First-principles data

formula	system	method	remark	result
monoclinic HfO2(010) between W(110) electrodes	O atom (bonded to 3 Hf at 2.04 to 2.33 Å and 1 W at 2.06 Å; 2.1 Å into the monoclinic HfO2(010) from the electrode's outer plane) in a stack	PBEsol ΔSCF on r2SCAN geometries	atoms' shifts narrowly missed their lab check; one small model of the interface; the shift's zero is unsure by a few tenths of an eV	core-level O 1s binding-energy shift (relative to the mean line 3 to 5.5 Å from the metal in the monoclinic HfO2(010)) -0.09 eV; initial-state part of the O 1s shift (relative to the mean line 3 to 5.5 Å from the metal in the monoclinic HfO2(010)) 0.24 eV; final-state (screening) part of the O 1s shift (relative to the mean line 3 to 5.5 Å from the metal in the monoclinic HfO2(010)) -0.33 eV
a-InGaZnO₄ functionalized with OH at 6.9 groups/nm²	surface O atom (bonded to Zn and Ga, and to Zr of the adsorbate; 0.6 Å below the adsorbate-free surface's top heavy atom) beside reacted Zr(NMe2)4 (turned into C8H25N4Zr (with H from the slab, on Ga and O)), adsorbed at a surface density of 0.86 × 10¹⁴ per cm²	PBEsol ΔSCF on r2SCAN+rVV10 geometries	its lab check passed, but had no case like this; one small patch, and a learned potential made the glass; the surface is metastable, as it has a lower form; other products may be lower	core-level O 1s binding energy (from the vacuum level of the adsorbate-free surface, calibrated to one measured line) 534.64 eV; core-level O 1s binding-energy shift (relative to the substrate's own line) -0.01 eV